{"formula": "monoclinic Bi1 Ge2 Sb3 Se8", "sg": "Cm", "xc": "vdW-DF2", "hole effective mass mh* harmonically averaged over directions [m0]": 0.958}
{"formula": "MgLu2TiO6", "sg": "P4/mmm", "xc": "r2SCAN", "remark": "doubtful", "hole effective mass mh* harmonically averaged over directions [m0]": 1.229}
{"formula": "Cl3 Y1", "case": "free-standing 2D crystal", "xc": "r2SCAN", "hole effective mass mh* harmonically averaged over directions [m0]": 2.977}
{"formula": "wurtzite AlSb", "case": "-1.5% biaxial strain in the (0001) plane", "xc": "PBE", "hole effective mass mh* harmonically averaged over directions [m0]": 0.204, "strain energy [meV atom⁻¹]": 5.009, "half-trace of the in-plane stress tensor (compression negative) [GPa]": -1.813, "measured": "unstrained AlSb (zincblende, F-43m): hole mass = 0.4 m_e (300 K)"}
{"formula": "WSeTe", "case": "sheet", "xc": "r2SCAN", "hole effective mass mh* harmonically averaged over directions [m0]": 0.490, "mean in-plane stiffness (2D Young's modulus) [N/m]": 107.7}
{"formula": "tetragonal Hg1 Te3 Zn2", "sg": "I-4m2", "xc": "PBEsol", "hole effective mass mh* harmonically averaged over directions [m0]": 0.086}
{"formula": "rhombohedral Bi1 Li6 O6 Rb1", "sg": "R-3m", "xc": "PBE", "hole effective mass mh* harmonically averaged over directions [m0]": 1.725, "Voigt–Reuss–Hill shear modulus [GPa]": 47.60, "Hill-averaged Young's modulus [GPa]": 119.0, "elastic constant C11 [GPa]": 143.3, "elastic constant C12 [GPa]": 56.29}
{"formula": "orthorhombic O3 Si1 Sn1", "sg": "Amm2", "xc": "PBEsol", "hole effective mass mh* harmonically averaged over directions [m0]": 1.071}
{"formula": "rhombohedral Al1 B5 N6", "sg": "R32", "xc": "GFN1-xTB (tight binding)", "hole effective mass mh* harmonically averaged over directions [m0]": 1.432}
{"formula": "trigonal Al1 N2 Y1", "sg": "P3m1", "case": "on the lattice of YScN2", "xc": "PBEsol", "hole effective mass mh* harmonically averaged over directions [m0]": 0.385}
{"formula": "orthorhombic Mo1 O6 Te1", "sg": "Cmmm", "xc": "r2SCAN", "remark": "doubtful", "hole effective mass mh* harmonically averaged over directions [m0]": 1.681}
{"formula": "tetragonal ordered PbZr0.5Ti0.5O3", "sg": "P4/mmm", "xc": "PBE", "hole effective mass mh* harmonically averaged over directions [m0]": 0.417}
{"formula": "hexagonal ordered GaSe0.5S0.5", "sg": "P63mc", "case": "+1% uniaxial strain along [1-100]", "xc": "PBEsol+D3", "hole effective mass mh* harmonically averaged over directions [m0]": 0.276, "strain energy [meV atom⁻¹]": 0.579, "uniaxial stress (+ tensile, − compressive) [GPa]": 0.947}
{"formula": "tetragonal ordered Ga0.25Al0.75N", "sg": "P-4m2", "case": "-1.2% biaxial strain in the (110) plane", "xc": "r2SCAN", "remark": "doubtful", "hole effective mass mh* harmonically averaged over directions [m0]": 0.707}
{"formula": "monoclinic Cd4 S6 Si1", "sg": "Cc", "xc": "PBEsol", "hole effective mass mh* harmonically averaged over directions [m0]": 1.212}
{"formula": "trigonal ordered Cs0.5Rb0.5I", "sg": "P-3m1", "xc": "PBE", "hole effective mass mh* harmonically averaged over directions [m0]": 1.333, "Voigt–Reuss–Hill shear modulus [GPa]": 5.84, "Hill-averaged Young's modulus [GPa]": 15.07, "elastic constant C11 [GPa]": 19.17, "elastic constant C12 [GPa]": 9.62}
{"formula": "rhombohedral In1 O4 Sc1 Zn1", "sg": "R3m", "xc": "r2SCAN", "hole effective mass mh* harmonically averaged over directions [m0]": 1.905}
{"formula": "monoclinic Cr1 Na1 Se2", "sg": "C2/m", "case": "at 2 GPa", "xc": "PBE", "remark": "not the ground state", "hole effective mass mh* harmonically averaged over directions [m0]": 0.494, "maximum site-projected spin moment [μ_B]": 2.775, "measured": "Cr1 Na1 Se2 (R-3m) at ambient pressure: ordered moment = 2.3 μB (for Cr, neutron diffraction)"}
{"formula": "orthorhombic Bi1 Hf2 K1 O6", "sg": "Pmm2", "case": "-3% uniaxial strain along [010]", "xc": "SCAN", "remark": "doubtful", "hole effective mass mh* harmonically averaged over directions [m0]": 1.717}
{"formula": "hexagonal ordered W0.5Mo0.5O2", "sg": "P-6m2", "case": "-3% biaxial strain in the (0001) plane, other dimensions held", "xc": "MS2", "hole effective mass mh* harmonically averaged over directions [m0]": 0.546}
{"formula": "rhombohedral As1 C1 K1 O1", "sg": "R3m", "xc": "SCAN", "remark": "doubtful", "hole effective mass mh* harmonically averaged over directions [m0]": 1.415}
{"formula": "Cu2WS2Se2", "case": "sheet, +0.8% biaxial strain in its plane", "xc": "LDA", "hole effective mass mh* harmonically averaged over directions [m0]": 0.506}
{"formula": "cubic As1 Cl6 K2 Na1", "sg": "Fm-3m", "case": "at 1 GPa", "xc": "PBE", "hole effective mass mh* harmonically averaged over directions [m0]": 2.277}
{"formula": "monoclinic HfO2", "sg": "P21/c", "xc": "PBEsol", "remark": "doubtful", "hole effective mass mh* harmonically averaged over directions [m0]": 2.571}